Computed values

[r²SCAN] manganese iron tin fluoride Mn3FeSn2F12 (C2, monoclinic): ΔEf = -2.58 eV per atom
[r²SCAN] Ti4SiBi2 (I4/mcm, tetragonal): DOS near EF (about ±0.4 eV) = 0.955 states/eV per atom
[r²SCAN] BaPb4Te4S (Immm, orthorhombic): volume per atom = 34.7 Å3/atom
[HSE06] hafnium tungsten oxide HfWO4 (I4_1md, tetragonal), (110) facet, 4.8-Å-thick slab: calculated band gap = 1.15 eV
[HSE06] Hg2Zn3Te5 (Cm), (010) surface, 6.6 Å film: conduction band minimum below the vacuum level = 3.57 eV
[PBEsol+DMFT] cobalt nickel telluride Co2NiTe6 (P-31m, trigonal), two-dimensional (2D) nanosheet, 2-layer stack: largest long-lived d-shell local moment in the paramagnetic state = 0.075 Bohr magnetons, maximum short-time (τ = 0) d-shell moment = 1.308 Bohr magnetons, effective mass enhancement = 1.113
[PBEsol] SnGeSeTe (P3m1), neutral Te vacancy (site 1 of 3), 48-atom cell: calculated occupied-unoccupied gap = 0.027 eV
[OFR2] Nb4N5 (I4/m): DOS near EF (about ±0.4 eV) = 0.245 states/eV per atom
[WC] Rh-Ni compound Rh4Ni (Immm, orthorhombic): calculated band gap = 0.00 eV
[TPSS] Ca2PF (100) (Pmmn, orthorhombic), 9.6-Å-thick slab (remark: doubtful: it includes the strain energy of another functional's geometry): γ_surf = 1.20 J/m2
[r²SCAN+SOC] Pd-Au-Ag compound Pd4Au4Ag (I4/mmm, tetragonal) (remark: doubtful: it includes the strain energy of another functional's geometry): ΔEf = -0.11 eV per atom
[r²SCAN] La3NTeSe (P2_1/m, monoclinic): DOS near EF (about ±0.4 eV) = 0.456 states/eV per atom